crystal	space group	case	theory	remark	average electron effective mass [m_0]
SrO2	C2/c	+0.75% shear strain between [010] and [001]	r²SCAN	doubtful: the differences between the cells may be largely numerical noise or rounding	1.05
trigonal SnZr2S6	P-3m1, trigonal	(0001) plane strained biaxially by -2.4%	r²SCAN+D3(BJ)	-	0.52